DFT results

When UPd2Al3 (space group P6/mmm, no. 191) is calculated with r2SCAN, the transport spin polarisation P$_t$ (negative for minority spin) is 0.00 %, the lowest Drude plasma frequency in any crystal direction is 3.42 eV, the highest Drude plasma frequency along any direction is 4.52 eV, the ρλ figure of merit is 20.7 10⁻¹⁶ Ω m², the ρλ along the best axis is 17.0 10⁻¹⁶ Ω m² and the (ρλ)_max (worst axis) is 23.2 10⁻¹⁶ Ω m². When chalcopyrite LiGaTe2 (space group I-42d) is calculated with r²SCAN+rVV10 (remark: another defect is cheaper), the lowest E$_f$ (antisite pair) is 1.16 eV. When monoclinic LiMnO2 (space group C2/m) is calculated with r²SCAN+U, the O vacancy formation energy E$_{vac}$ at the surface is 4.00 eV. When L12 HfAl$_3$ is calculated with r2SCAN, the crystallographic density D$_x$ is 6.44 g cm⁻³, the energy relative to competing phases is 30 meV per atom, the cohesive energy (E$_{coh}$) is 4.72 eV atom⁻¹ and the DOS at the Fermi level is 0.41 per eV per atom. Measurements on HfAl3 (I4/mmm) find a density of 6.31 g/cm³ (X-ray).